Calculated properties

We ran rev-vdW-DF2//r²SCAN+rVV10 on MoO2Cl2 adsorbed on a full inhibitor layer of hexamethyldisilazane (bound by SiMe3(NHSiMe3) + H* → SiC3H9* + SiC3H11N; 2.8 per nm²), less one molecule per cell, on amorphous SiO2 with 4.1×10¹⁴ OH/cm² (1.45 nm² of surface per supercell) (remark: not checked against measurements; one patch of a glass that a learned potential made; the slab has a lower form) and found that its molecular adsorption energy (negative if bound) is -0.45 eV.
When a Ga atom (neighbours O at 1.83, 1.86 and 1.93 Å; H at 1.59 Å; nearest metal Ga at 3.12 Å; 1.59 Å from the defect) at an O vacancy holding one H (charge +1; as H on metal; the missing O was bonded to 2 In, 1 Ga and 1 Zn; nearest metals Ga at 1.8 Å, Zn at 2.2 Å, In at 2.6 Å, In at 2.8 Å and Ga at 3.3 Å) in amorphous InGaZnO4 quenched at 270 K/ps is calculated with r²SCAN (remark: not checked against measurements; a learned potential made the glass; without the cell's charged background, about 0.2 eV higher per unit of positive charge; with the core hole its sign may differ), the initial-state Ga 1s binding-energy shift (relative to its element's mean in the defect-free film) is 0.37 eV and the initial-state Ga 1s binding-energy shift (relative to the same atom without the defect) is 0.21 eV.
When F/Ru(0001) with 23.8 F atoms nm⁻² adsorbed on the originally clean surface (periodic surface cell, 0.76 nm² in area) is calculated with r²SCAN+rVV10 (remark: a rebuilt layer, which a real surface needn't reach; from a provisional projection), the mean ICOHP of the intact back bonds to Ru before the modification (surface Ru bonded to 1 F of the added atoms) is -1.54 eV and the mean ICOHP of the intact back bonds to Ru after the modification (surface Ru bonded to 1 F of the added atoms) is -1.60 eV.